Compound  Case  Functional  Result
monoclinic (P21/c) HfO2 with Gd on 6.25% of the cation sites and compensating vacancies on 1.56% of the O sites  clamped to the polar phase's (111) plane at +2% biaxial strain, in its own lowest orientation, one quasi-random Hf30Gd2O63 cell  r2SCAN+rVV10  mean Born effective charge of Gd 3.95 e; mean Born effective charge of Hf 5.13 e; mean Born effective charge of O -2.57 e
polar orthorhombic (Pca21) ZrO2 with Gd on 6.25% of the cation sites and compensating vacancies on 1.56% of the O sites  (001) film at 0% biaxial strain, one quasi-random Zr30Gd2O63 cell  r2SCAN+rVV10  mean Born effective charge of Gd 4.06 e; mean Born effective charge of Zr 5.35 e; mean Born effective charge of O -2.68 e